DFT results

crystal; space group; method; mean atomic volume [Å^3/atom]
tetragonal Al₄Au₃CoOs₂; P4/nmm; DFT-r2SCAN; 14.3
orthorhombic GeMn₈; Cmcm; DFT-r2SCAN; 14.7
Ca2Fe10O17; P321; r²SCAN+U; 11.1
monoclinic CoK₁₆Mo₇O₃₂; Pm; r²SCAN+U; 18.0